Calculated properties

- triclinic copper vanadium oxide CuV6O15 (space group No. 1): r2SCAN+U theoretical density 3.86 g/cm3, ΔE vs. competing phases 17 meV atom⁻¹, DOS at E_F 0.21 per eV per atom
- orthorhombic rubidium copper tin telluride Rb2Cu2SnTe4 (space group No. 42): DFT (r2SCAN) theoretical density 5.40 g/cm3, ΔE vs. competing phases 30 meV atom⁻¹, energy of cohesion 2.97 eV per atom
- monoclinic lanthanum yttrium germanide La2Y3Ge4 (space group No. 14): r2SCAN+rVV10 theoretical density 6.01 g/cm3, ΔE vs. competing phases -26 meV atom⁻¹, energy of cohesion 5.22 eV per atom, DOS at E_F 0.49 per eV per atom
- orthorhombic intermetallic CaGa (space group No. 63): r2SCAN+rVV10 theoretical density 3.59 g/cm3, ΔE vs. competing phases -4 meV atom⁻¹, energy of cohesion 3.16 eV per atom, DOS at E_F 0.43 per eV per atom
- rhombohedral magnesium indium selenide Mg3In2Se6 (space group No. 146): DFT (r2SCAN) theoretical density 4.15 g/cm3, ΔE vs. competing phases 27 meV atom⁻¹, energy of cohesion 3.39 eV per atom
- orthorhombic intermetallic LaZn4 (space group No. 63): DFT (r2SCAN) theoretical density 6.96 g/cm3, ΔE vs. competing phases -15 meV atom⁻¹, energy of cohesion 2.33 eV per atom, DOS at E_F 0.51 per eV per atom
- As2SO6 (space group P21212): r2SCAN+rVV10 theoretical density 3.68 g/cm3, ΔE vs. competing phases -28 meV atom⁻¹, energy of cohesion 4.25 eV per atom
- hexagonal sodium gold arsenide Na5AuAs2 (space group No. 194): r2SCAN+rVV10 theoretical density 3.95 g/cm3, ΔE vs. competing phases 9 meV atom⁻¹, energy of cohesion 2.50 eV per atom